NiFe2SiO6 in P2/c; r²SCAN+U; maximum atomic magnetic moment μ<sub>max</sub> 3.95 μ_B; net magnetization 0.22 T; energetic preference for ferromagnetism over the lowest-lying alternative ordering -149 meV per magnetic atom
Cr<sub>2</sub>SnGe in Pmma; DFT-r2SCAN; maximum atomic magnetic moment μ<sub>max</sub> 2.90 μ_B; net magnetization 0.00 T; abs(P(E<sub>F</sub>)) 0.00 %
LuScCr4Si4 in C2/m; DFT-r2SCAN; maximum atomic magnetic moment μ<sub>max</sub> 2.71 μ_B; net magnetization 0.00 T; abs(P(E<sub>F</sub>)) 0.00 %
Mg<sub>2</sub>Hf<sub>2</sub>VN<sub>5</sub> in C2/m; DFT-r2SCAN; maximum atomic magnetic moment μ<sub>max</sub> 1.34 μ_B; net magnetization 0.00 T; energetic preference for ferromagnetism over the lowest-lying alternative ordering -102 meV per magnetic atom
RuV<sub>2</sub>O<sub>5</sub> in Pc; r²SCAN+U; maximum atomic magnetic moment μ<sub>max</sub> 1.45 μ_B; net magnetization 0.42 T; energetic preference for ferromagnetism over the lowest-lying alternative ordering 4 meV per magnetic atom
Sc<sub>2</sub>V<sub>3</sub>Sb<sub>4</sub> in I4/mmm; r²SCAN+rVV10; maximum atomic magnetic moment μ<sub>max</sub> 2.72 μ_B; net magnetization 0.00 T; abs(P(E<sub>F</sub>)) 0.00 %; energetic preference for ferromagnetism over the lowest-lying alternative ordering -239 meV per magnetic atom
Zn<sub>5</sub>CoMo<sub>12</sub>Si<sub>3</sub>O<sub>48</sub> in I-4; r²SCAN+U (remark: the magnetic order is undecided); maximum atomic magnetic moment μ<sub>max</sub> 2.51 μ_B; net magnetization 0.01 T; energetic preference for ferromagnetism over the lowest-lying alternative ordering 0.0 meV per magnetic atom
Ti2GeO2 in Cmcm; DFT-r2SCAN (remark: the magnetic order is undecided); maximum atomic magnetic moment μ<sub>max</sub> 0.14 μ_B; net magnetization 0.01 T; abs(P(E<sub>F</sub>)) 1 %; energetic preference for ferromagnetism over the lowest-lying alternative ordering 1 meV per magnetic atom
Mn<sub>4</sub>NiCu<sub>4</sub> in I4/mmm; DFT-r2SCAN; maximum atomic magnetic moment μ<sub>max</sub> 3.76 μ_B; net magnetization 0.00 T; abs(P(E<sub>F</sub>)) 0.00 %; energetic preference for ferromagnetism over the lowest-lying alternative ordering -94.7 meV per magnetic atom
MnFeGa<sub>2</sub>Rh<sub>4</sub>O<sub>12</sub> in P-6m2; DFT-HSE06; maximum atomic magnetic moment μ<sub>max</sub> 3.75 μ_B; net magnetization 0.00 T
La2CuAlO6 in R32; r²SCAN+U; maximum atomic magnetic moment μ<sub>max</sub> 0.89 μ_B; net magnetization 0.00 T; energetic preference for ferromagnetism over the lowest-lying alternative ordering -291 meV per magnetic atom
FeB<sub>4</sub>N<sub>4</sub> in R-3m; DFT-r2SCAN (remark: the magnetic order is undecided); maximum atomic magnetic moment μ<sub>max</sub> 2.88 μ_B; net magnetization 0.57 T; abs(P(E<sub>F</sub>)) 68 %; energetic preference for ferromagnetism over the lowest-lying alternative ordering 0.0 meV per magnetic atom
Hf<sub>3</sub>MoAs<sub>6</sub> in P-31m; r²SCAN+rVV10 (remark: the magnetic order is undecided); maximum atomic magnetic moment μ<sub>max</sub> 0.50 μ_B; net magnetization 0.00 T; abs(P(E<sub>F</sub>)) 0.00 %; energetic preference for ferromagnetism over the lowest-lying alternative ordering -3 meV per magnetic atom
Ir<sub>2</sub>AsO<sub>5</sub> in P2<sub>1</sub>/c; r²SCAN+rVV10 (remark: the magnetic order is undecided); maximum atomic magnetic moment μ<sub>max</sub> 0.18 μ_B; net magnetization 0.03 T; abs(P(E<sub>F</sub>)) 15 %; energetic preference for ferromagnetism over the lowest-lying alternative ordering 0.0 meV per magnetic atom
NiW<sub>2</sub>O<sub>7</sub> in P-1; r²SCAN+U+rVV10; maximum atomic magnetic moment μ<sub>max</sub> 1.70 μ_B; net magnetization 0.00 T; energetic preference for ferromagnetism over the lowest-lying alternative ordering -4 meV per magnetic atom
Ru<sub>2</sub>SiO<sub>6</sub> in P2<sub>1</sub>; DFT-r2SCAN; maximum atomic magnetic moment μ<sub>max</sub> 0.94 μ_B; net magnetization 0.00 T; abs(P(E<sub>F</sub>)) 0.00 %
Y<sub>2</sub>AgNiO<sub>5</sub> in Pbcm; r²SCAN+U (remark: the magnetic order is undecided); maximum atomic magnetic moment μ<sub>max</sub> 1.75 μ_B; net magnetization 0.00 T; energetic preference for ferromagnetism over the lowest-lying alternative ordering 0.0 meV per magnetic atom
Ag<sub>3</sub>NiNbO<sub>5</sub> in P-1; r²SCAN+U (remark: the magnetic order is undecided); maximum atomic magnetic moment μ<sub>max</sub> 1.68 μ_B; net magnetization 0.00 T; energetic preference for ferromagnetism over the lowest-lying alternative ordering 0.0 meV per magnetic atom
In2RuO5 in C2/m; DFT-r2SCAN; maximum atomic magnetic moment μ<sub>max</sub> 0.55 μ_B; net magnetization 0.00 T; energetic preference for ferromagnetism over the lowest-lying alternative ordering -4 meV per magnetic atom
Mg<sub>3</sub>RuO<sub>5</sub> in Cmc2<sub>1</sub>; DFT-r2SCAN (remark: the magnetic order is undecided); maximum atomic magnetic moment μ<sub>max</sub> 1.12 μ_B; net magnetization 0.26 T; energetic preference for ferromagnetism over the lowest-lying alternative ordering 0.0 meV per magnetic atom
LuMnBO<sub>5</sub> in P2<sub>1</sub>/c; r²SCAN+U; maximum atomic magnetic moment μ<sub>max</sub> 2.55 μ_B; net magnetization 0.00 T; energetic preference for ferromagnetism over the lowest-lying alternative ordering -5.2 meV per magnetic atom
Y<sub>2</sub>MnBBi in P-1; r²SCAN+rVV10 (remark: the magnetic order is undecided); maximum atomic magnetic moment μ<sub>max</sub> 3.23 μ_B; net magnetization 0.00 T; abs(P(E<sub>F</sub>)) 0.00 %; energetic preference for ferromagnetism over the lowest-lying alternative ordering -3 meV per magnetic atom
MgCoC in Pnma; DFT-r2SCAN; maximum atomic magnetic moment μ<sub>max</sub> 0.67 μ_B; net magnetization 0.00 T; abs(P(E<sub>F</sub>)) 0.00 %
Mn5S8 in F-43m; r²SCAN+rVV10; maximum atomic magnetic moment μ<sub>max</sub> 3.91 μ_B; net magnetization 0.43 T; abs(P(E<sub>F</sub>)) 100 %; energetic preference for ferromagnetism over the lowest-lying alternative ordering -7 meV per magnetic atom